bare Mo(110), surface Mo atom (bonded to 10 Mo, and to Ga of the adsorbate; 0.1 Å below the adsorbate-free surface's top heavy atom; one of 3 alike) beside reacted GaEt3 (split into C4H10Ga (on Mo) and C2H5 (on Mo)), coverage 0.89 per nm² by r²SCAN+rVV10 (remark: other products may be lower) => min. Mo-Mo bond distance 2.62 angstrom, d_max(Mo–Mo) 3.28 angstrom, r(Mo_surf–Ga_ads) 2.65 angstrom